DFT results

Q: What does r²SCAN give for oxygen vacancy near the a-SiO₂/a-InGaZnO₄ interface (6.4 Å into the amorphous InGaZnO4 from interface 1, total charge +2, reaction: H in the O vacancy + H on a nearby anion → the vacancy + H2) (remark: one path at one site in one model; not checked against measurements)?
A: The reverse activation energy is 0.39 eV.

Task: estimate the r²SCAN result for an Ba-atom interstitial in amorphous SiCN:H film material with hydrogen concentration of 39 at.% (for q = +1, averaged over cells with only the lowest-energy site of each counted) (remark: this method missed its lab check; the glass is a bond-switching model; charge or spin leaves the guest in some cells).
Answer: nearest-neighbor distance of Ba 2.57 angstrom

Task: estimate the PBEsol on r2SCAN geometries result for an extra Cu atom in amorphous Ru70Ta30 (relaxed from the largest voids, mean over sites) (remark: not checked against measurements; a learned potential made the glass).
Answer: solution energy with bulk copper as the reference state 0.32 eV and E_sol at the TS of the minimum-barrier hop (vs. bulk Cu) 1.76 eV

Task: estimate the r2SCAN+rVV10 result for pyridine adsorbed on α-cristobalite SiO2(101) with 4.9 Si-CH3 per nm² (intact molecule, surface coverage 0.61 nm^-2).
Answer: minimum nonbonded N(ads)···H(surf) distance 2.47 angstrom

Task: estimate the r²SCAN result for interstitial O in a stack of amorphous Al2O3 between Mo(110) electrodes with 6.2 more O per nm² (6.2 Å from the electrode's outer plane at interface 1, in the amorphous Al2O3, 8.9×10¹³ per cm²) (remark: one site in one model; includes a wider rearrangement of the stack; a lone defect's would differ; only one void was searched; not checked against measurements).
Answer: defect formation energy for electrons exchanged with the electrode Fermi level, with respect to O₂ molecules -3.65 eV

Task: estimate the PBEsol ΔSCF on r2SCAN+rVV10 geometries result for a C atom (in CH3; bonded to 3 H, and to Al and 2 Ni of the surface) of reacted ZnMe2 (split into CH3Zn (on Al and Ni) and CH3 (on Al and Ni)) on bare (110) face of NiAl (adsorbate coverage of 1.08 per nm²) (remark: its lab check passed, but had no case like this; other products may be lower).
Answer: binding energy of the C 1s photoemission line (zero at the Fermi level, calibrated using one measured line) 284.16 eV

Task: estimate the ωB97M-V//ωB97X-D3(BJ) result for the gas-phase electron-impact dissociative ionization MoH(CO)₄ + e⁻ → CO⁺ + MoH(CO)₃ + 2e⁻ (remark: not checked against measurements).
Answer: thermodynamic energy threshold E_thr at 0 K 15.62 eV

Task: estimate the r2SCAN+rVV10 result for polar orthorhombic (Pca21) Hf0.5Zr0.5O2 ((001) film at +1% biaxial strain, one quasi-random Hf16Zr16O64 cell).
Answer: effective coordination number (ECN) of Hf 6.7, mean interatomic distance from Hf to its bonded neighbors 2.140 angstrom, effective coordination number (ECN) of Zr 6.7, mean interatomic distance from Zr to its bonded neighbors 2.153 angstrom, effective coordination number (ECN) of O 3.4 and mean interatomic distance from O to its bonded neighbors 2.145 angstrom

Task: estimate the B2GP-PLYP-D3(BJ)//ωB97X-D3(BJ) result for the gas-phase dissociative electron attachment e⁻ + In(MeCp)Me2 → In(MeCp)Me⁻ (rearranged) + CH3 (remark: not checked against measurements).
Answer: thermodynamic energy threshold E_thr at 0 K 0.65 eV

Task: estimate the RPBE//rev-vdW-DF2 result for a layer of CH₃ adsorbed on the nitrogen-terminated (10-11) face of epsilon-TaN (slab area 1.12 × 10⁻¹⁴ cm² per cell) (remark: not checked against measurements).
Answer: adsorption energy per adsorbate averaged over the adlayer, 0.9 per square nanometre, negative if bound -2.31 eV, adsorption energy per adsorbate averaged over the adlayer, 3.6 per square nanometre, negative if bound -2.29 eV, adsorption energy per adsorbate averaged over the adlayer, 5.4 per square nanometre, negative if bound -2.06 eV, adsorption energy per adsorbate averaged over the adlayer, 7.1 per square nanometre, negative if bound -1.88 eV, adsorption energy per adsorbate averaged over the adlayer, 8.9 per square nanometre, negative if bound -1.58 eV and adsorption energy per adsorbate averaged over the adlayer, 10.7 per square nanometre, negative if bound -1.33 eV

Task: estimate the r2SCAN+rVV10 result for a short-circuited Ag(111)/HfO₂(001)/Ag(111) capacitor with a polar Pca2_1 film (monodomain ferroelectric 8 cation layers thick, fcc Ag strained to be commensurate with it, sharp interfaces, zero of polarization at cubic fluorite) (remark: not checked against measurements).
Answer: fraction of the bulk out-of-plane polarization retained at the center of the film 99 %

Q: What does rev-vdW-DF2//r2SCAN+rVV10 give for the reaction Mo(PhEt)2 → C16H19Mo* + H* (by C-H scission; Mo(PhEt)2 = bis(ethylbenzene)molybdenum) at a full inhibitor layer of butylphosphonic acid (bound by BuPO3H2 → PC4H10O3* + ½ H2; 5.4 per nm²) on bare W(110) (1.48 nm² cell) (remark: not checked against measurements; from a constrained structure, not a true saddle)?
A: The ΔETS (vs. separated reactants) is 6.90 eV, the ETS − EIS, with the adsorbed state as initial state (IS) is 7.47 eV and the ΔETS = ETS(with inhibitor) − ETS(without inhibitor), best site on each surface is 10.14 eV.

Q: What does PBEsol give for a 6-atom Pd cluster on Ru(0001) (unreacted with the surface) (remark: the same calculation in r2SCAN+rVV10 missed its lab check; a larger cell may hold a lower, longer shape)?
A: The energy of the heaped or upright form less the flat-lying form is 1.56 eV.

Task: estimate the r²SCAN result for Cl on O's site in amorphous In-Ga-Zn oxide (In:Ga:Zn = 1:1:4) (charge +1, as a chloride ion, with Cl bonded to Zn at 2.32 Å, Ga at 2.34 Å, Zn at 2.62 Å) (remark: a learned potential made the glass).
Answer: highest defect-mode frequency in the harmonic, fixed-host approximation 246 cm^-1 and net atomic charge of that Cl from Bader analysis -0.63 e

Task: estimate the HSE06 on r2SCAN geometries result for an O atom (bonded to 2 In and 1 Zn; to 3 In and 1 Zn without the defect; 2.58 Å from the defect) at an O vacancy (charge 0; the missing O was bonded to 2 In and 1 Ga; nearest metals Ga at 1.5 Å, In at 1.8 Å, In at 2.5 Å, Ga at 3.4 Å and Zn at 3.5 Å) in amorphous mixed oxide of indium, gallium and zinc in the atomic proportions 3:1:2 (remark: such values missed their lab check; a learned potential made the glass).
Answer: ¹⁷O quadrupolar coupling constant C_Q 5.06 MHz

Task: estimate the r²SCAN result for an O atom (bonded to 2 Ga and 1 Zn; 3.78 Å from the defect) at an O vacancy holding one H (charge -1; as H on metal; the missing O was bonded to 3 Ga; nearest metals Ga at 1.4 Å, Ga at 1.6 Å, Ga at 2.2 Å, Ga at 3.4 Å and Zn at 3.4 Å) in amorphous Ga-Zn oxide (Ga:Zn = 2:1) (remark: not checked against measurements; a learned potential made the glass; metals trap two of the electrons, and in HSE06 such forms are almost never as stable as charge +1; without the cell's charged background, about 0.2 eV higher per unit of positive charge; with the core hole its sign may differ).
Answer: initial-state O 1s core-level shift (CLS) from the mean O binding energy in the defect-free film -0.37 eV and O 1s BE shift (initial state only, same atom, defective minus pristine) -0.04 eV